Calculated properties

interstitial Si in the subsurface of Al/Sc-terminated Al₃Sc(111) (1.1 Si atoms/nm², most stable site 2.15 to 4.3 Å deep) was studied in rev-vdW-DF2 (remark: a host atom moved far off its site; metastable, as a structure with a displaced host atom lies over 1 eV lower), where its vibrational frequency of Si in the fixed host (lowest of three modes) equals 277 cm⁻¹, its vibrational frequency of Si in the fixed host (middle of three modes) equals 278 cm⁻¹ and its vibrational frequency of Si in the fixed host (highest of three modes) equals 354 cm⁻¹. atomic Si on the Al-terminated RuAl(100) surface (1.4 Si atoms/nm², most stable site) was studied in rev-vdW-DF2, where its vibrational frequency of Si in the fixed host (lowest of three modes) equals 205 cm⁻¹, its vibrational frequency of Si in the fixed host (middle of three modes) equals 206 cm⁻¹ and its vibrational frequency of Si in the fixed host (highest of three modes) equals 246 cm⁻¹. subsurface interstitial Si under the Al-terminated θ-CuAl2(001) surface (1.4 Si atoms/nm², most stable site 2.15 to 4.3 Å deep) was studied in rev-vdW-DF2 (remark: a whole plane shifted sideways, so it may depend on the slab's size; metastable, as a structure with a displaced host atom lies lower), where its vibrational frequency of Si in the fixed host (lowest of three modes) equals 199 cm⁻¹, its vibrational frequency of Si in the fixed host (middle of three modes) equals 289 cm⁻¹ and its vibrational frequency of Si in the fixed host (highest of three modes) equals 306 cm⁻¹. Within rev-vdW-DF2, atomic Si on the stepped Ir(211) surface (1.4 Si atoms/nm², most stable site) is found to have a vibrational frequency of Si in the fixed host (lowest of three modes) of 218 cm⁻¹, a vibrational frequency of Si in the fixed host (middle of three modes) of 239 cm⁻¹ and a vibrational frequency of Si in the fixed host (highest of three modes) of 295 cm⁻¹.